When KTlO (C2/m, No. 12) (ε_[010] = -1.2%, uniaxial) is calculated with PBEsol, the electron effective mass m* is 0.38 m₀.